## an O vacancy in amorphous Ga-Sn-Zn oxide (Ga:Sn:Zn = 1:2:4), mean over sites
HISS results
remark: a learned potential made the glass; not checked against measurements
minimum single-hop barrier for vacancy migration, q = +2: 0.71 eV

## interstitial H in amorphous In-La oxide (In:La = 5:1), mean over sites
DD-PBE0 results
remark: a learned potential made the glass; not checked against measurements; a larger cell would probably lower r2SCAN's barrier at some sites
minimum barrier for a single hop converting M–H to hydroxyl, q = -1: 1.19 eV

## interstitial oxygen in amorphous indium gallium zinc oxide (In:Ga:Zn = 1:1:2), mean value over the sites
DFT (r2SCAN) results
remark: a learned potential made the glass; not checked against measurements; it may sooner change its charge at most sites; a lower hop is often missed
lowest single-hop barrier (charge 0, the O-O bond passes to another pair of O): 1.03 eV

## interstitial oxygen in amorphous indium gallium zinc oxide (In:Ga:Zn = 1:3:2), mean over 4 sites with 2 Ga + 1 Zn around the defect's anion
hybrid DFT (HSE06) results
remark: a learned potential made the glass; not checked against measurements; it may sooner change its charge at some sites; a lower hop is often missed
lowest single-hop barrier (charge -2, the spare oxide ion moves on): 1.28 eV

## O vacancy holding one H in amorphous In-Ge oxide (In:Ge = 5:1), 4-In environment, 7-site mean
hybrid DFT (HSE06) results
remark: a learned potential made the glass; not checked against measurements; in r2SCAN it would probably ionise first at some sites
minimum barrier for a single hop converting M–H to hydroxyl, q = +1: 1.26 eV

## an O vacancy in amorphous In-Ga-Mg oxide (In:Ga:Mg = 1:1:1), mean over sites
DD-PBE0 results
remark: a learned potential made the glass; not checked against measurements
minimum single-hop barrier for vacancy migration, q = +2: 0.65 eV

## interstitial H in amorphous In-Sn-O with an In/Sn atomic ratio of 1/1, mean value over the sites
DFT (r2SCAN) results
remark: a learned potential made the glass; not checked against measurements
minimum activation energy for a single proton jump to another O, charge state +1: 0.78 eV

## interstitial F in amorphous In-Ga-O with an In/Ga atomic ratio of 3/1, mean value over the sites
DFT (r2SCAN) results
remark: a learned potential made the glass; not checked against measurements; a lower hop is often missed; one hop doesn't show how mobile it is
lowest energy barrier for one F jump between sites at charge state -1: 0.93 eV

## fluorine substituting for oxygen in amorphous indium gallium zinc oxide (In:Ga:Zn = 1:3:6), mean value over the sites
DFT (r2SCAN) results
remark: a learned potential made the glass; not checked against measurements; a lower hop is often missed; one hop doesn't show how mobile it is
lowest energy barrier for one F jump between sites at charge state +1: 1.32 eV

## interstitial H in amorphous Sn-Zn-O with an Sn/Zn atomic ratio of 1/2, mean value over the sites
DD-PBE0 results
remark: a learned potential made the glass; not checked against measurements; in r2SCAN it would probably ionise first at some sites
lowest barrier for a single H hop between metal atoms, charge state -1: 0.99 eV

## amorphous indium zinc oxide (1:5 In:Zn) with one O replaced by F, mean value over the sites
HSE06 (relaxed in HSE06) results
remark: a learned potential made the glass; not checked against measurements; a lower hop is often missed; one hop doesn't show how mobile it is; the sites that gave a value needn't be typical
lowest energy barrier for one F jump between sites at charge state +1: 1.61 eV

## interstitial hydrogen in amorphous indium magnesium zinc oxide (In:Mg:Zn = 3:1:2), mean value over the sites
HSE06 (relaxed in HSE06) results
remark: a learned potential made the glass; not checked against measurements
minimum activation energy for a single proton jump to another O, charge state +1: 0.53 eV

## interstitial O in amorphous In-Zn oxide (In:Zn = 2:1), mean over sites
DD-PBE0 results
remark: a learned potential made the glass; not checked against measurements; it may sooner change its charge at most sites; a lower hop is often missed
lowest single-hop barrier (charge -2, the spare oxide ion moves on): 0.96 eV
lowest single-hop barrier (charge 0, the O-O bond passes to another pair of O): 1.45 eV

## an O vacancy in amorphous In-Ti oxide (In:Ti = 5:1), mean over sites
DFT (r2SCAN) results
remark: a learned potential made the glass; not checked against measurements
minimum single-hop barrier for vacancy migration, q = +2: 0.55 eV

## interstitial O in a-InGaZnO4 at a reduced density of 5.53 g/cm³, mean value over the sites
hybrid DFT (HSE06) results
remark: a learned potential made the glass; not checked against measurements; it may sooner change its charge at some sites; a lower hop is often missed
lowest single-hop barrier (charge -2, the spare oxide ion moves on): 0.99 eV

## interstitial fluorine in amorphous indium gallium zinc oxide (In:Ga:Zn = 1:4:1), mean value over the sites
HISS results
remark: a learned potential made the glass; not checked against measurements; a lower hop is often missed; one hop doesn't show how mobile it is
lowest energy barrier for one F jump between sites at charge state -1: 1.17 eV

## interstitial Cl in amorphous In-Ga-O with an In/Ga atomic ratio of 1/5, mean value over the sites
hybrid DFT (HSE06) results
remark: a learned potential made the glass; not checked against measurements; a lower hop is often missed; one hop doesn't show how mobile it is
lowest energy barrier for one Cl jump between sites at charge state -1: 1.27 eV

## extra H atom placed interstitially in amorphous In-Ga-Sn-Zn oxide with In:Ga:Sn:Zn = 2:1:1:2, mean value over the sites
hybrid DFT (HSE06) results
remark: a learned potential made the glass; not checked against measurements
minimum activation energy for a single proton jump to another O, charge state +1: 0.75 eV

## interstitial Cl in amorphous Ga-Zn-O with an Ga/Zn atomic ratio of 1/2, mean value over the sites
DFT (r2SCAN) results
remark: a learned potential made the glass; not checked against measurements; a lower hop is often missed; one hop doesn't show how mobile it is
lowest energy barrier for one Cl jump between sites at charge state -1: 0.85 eV

## interstitial Cl in amorphous In-Ga-Zn oxide (In:Ga:Zn = 2:2:1), mean over sites
HSE06 (relaxed in HSE06) results
remark: a learned potential made the glass; not checked against measurements; a lower hop is often missed; one hop doesn't show how mobile it is
lowest energy barrier for one Cl jump between sites at charge state -1: 1.41 eV

## an O vacancy holding one H in amorphous In-W oxide (In:W = 14:1), mean over sites
hybrid DFT (HSE06) results
remark: a learned potential made the glass; not checked against measurements; only 6 of 12 sites gave a value; in r2SCAN it would probably ionise first at most sites
minimum barrier for a single hop converting M–H to hydroxyl, q = +1: 1.37 eV

## interstitial O in amorphous In-Ga-O with an In/Ga atomic ratio of 2/1, mean value over the sites
DD-PBE0 results
remark: a learned potential made the glass; not checked against measurements; it may sooner change its charge at most sites; a lower hop is often missed
lowest single-hop barrier (charge 0, the O-O bond passes to another pair of O): 1.42 eV

## interstitial Cl in amorphous In-Zn oxide (In:Zn = 1:2), mean over sites
DFT (r2SCAN) results
remark: a learned potential made the glass; not checked against measurements; a lower hop is often missed; one hop doesn't show how mobile it is; the sites that gave a value needn't be typical
lowest energy barrier for one Cl jump between sites at charge state -1: 1.05 eV

## interstitial H in amorphous Sn-Zn-O with an Sn/Zn atomic ratio of 1/1, mean value over the sites
HSE06 (relaxed in HSE06) results
remark: a learned potential made the glass; not checked against measurements; only 5 of 18 sites gave a value; in r2SCAN it would probably ionise first at most sites; a larger cell would probably lower r2SCAN's barrier at some sites
minimum barrier for a single hop converting M–H to hydroxyl, q = -1: 0.77 eV

## F on O's site in amorphous Ga-Zn oxide (Ga:Zn = 2:1), mean over 6 sites with 2 Ga around the defect's anion
hybrid DFT (HSE06) results
remark: a learned potential made the glass; not checked against measurements; a lower hop is often missed; one hop doesn't show how mobile it is
lowest energy barrier for one F jump between sites at charge state +1: 1.54 eV